Computed values

Task: estimate the r²SCAN result for Mn at the bcc Mo Σ13 (431)[$\bar{1}$11] symmetric tilt boundary (substituted for Mo where the boundary is most open, one solute atom per 1.01 nm² of grain boundary) (remark: this method missed its lab check).
Answer: solute binding energy relative to a substitutional site in bulk Mo, negative if bound -0.09 eV

Task: estimate the PBEsol result for an isolated Ga atom on Cl–Si(111) with one Cl bonded to every outermost Si atom (remark: the same calculation in r2SCAN+rVV10 missed its lab check on metal adatoms).
Answer: adatom adsorption energy, E$_{ads}$ = E(slab+atom) − E(slab) − E(atom) -1.852 eV

Task: estimate the HSE06 on r2SCAN+rVV10 geometries result for orthorhombic antipolar Hf$_{0.5}$Zr$_{0.5}$O$_2$ (space group No. 61, Pbca) containing beryllium on 3.12% of its cation sites and charge-balancing oxygen vacancies on 1.56% of its O sites (epitaxially strained to the (111) plane of the polar phase at +2% biaxial strain, in its own lowest-energy orientation, single Zr$_{16}$Hf$_{15}$BeO$_{63}$ SQS) (remark: not checked against measurements).
Answer: energy difference from the polar Pca2_1 film, E − E$_{film}$(Pca2_1) 16.7 meV per formula unit

Task: estimate the RPBE on rescaled r2SCAN geometries result for a freestanding 2.9 nm thick membrane with (10$\bar{1}$1) surface orientation, made of hexagonal Ti (titanium) (P6$_3$/mmc, hexagonal) (26 atomic planes, both surfaces ending in Ti 0.37 Å above the adjacent plane as cut) (remark: this method missed its lab check on elements' work functions).
Answer: workfunction ϕ 3.91 eV

Task: estimate the r2SCAN ΔSCF on r2SCAN+rVV10 geometries result for a C atom (in C12H10Co2O6; bonded to O, C and 2 Co) of reacted dicobalt hexacarbonyl tert-butylacetylene (rearranged) on hydroxylated ($\bar{1}$11) surface of monoclinic ZrO$_2$ with 4.5 bridging OH groups per nm² (θ = 0.75 nm⁻²) (remark: its lab check passed, but had no case like this; other products may be lower).
Answer: C 1s binding energy (referenced to the vacuum level of the adsorbate-free surface, calibrated to one measured line) 291.17 eV

Task: estimate the PBEsol result for a supported Pd6 cluster on low-cristobalite SiO$_2$(101) covered with OSiMe3 at 2.4 groups/nm² and OH at 2.4 groups/nm² (unreacted on the surface) (remark: the same calculation in r2SCAN+rVV10 missed its lab check; may include a change of the surface itself; an atom lies within the surface; the flat form may be barely stable, or a saddle; the flat form isn't level).
Answer: energy of the heaped or upright form relative to the flat-lying form -3.24 eV

Task: estimate the RPBE//r2SCAN+rVV10 result for the ligand transfer F* + HI → I* + HF, which hands I to a top In atom (originally bonded to 3 O and 3 F) on fluorinated bixbyite In2O3(111), with 3.4 F per nm² (1.78 nm² cell) (remark: r2SCAN+rVV10 missed its lab check on barriers; the reagent may bind far more strongly at the surface's O).
Answer: reaction barrier with respect to the adsorbed reactant 0.68 eV and overall barrier including desorption (largest rise from any state to a later one) 0.83 eV

Q: What does DD-PBE0 on HSE06 geometries give for a substitutional F impurity at the O site next to a substitutional Y impurity at the Ge site (F$_{O}$–Y$_{Ge}$) in α-quartz germanium dioxide (P3$_1$21, trigonal) (charge +1, spin 1/2, about C1 symmetry, nucleus: O with 1 Ge at 1.71 Å and 1 Y at 2.05 Å, 2.85 Å from the atom with the most spin)?
A: The ¹⁷O Fermi contact term is -8.38 MHz, the A$_{dip}$(¹⁷O) (A∥ = A$_{iso}$ + 2A_dip) is -4.33 MHz, the quadrupolar coupling constant χ of oxygen-17 is -5.86 MHz and the local spin population from Voronoi analysis is 0.023 electrons.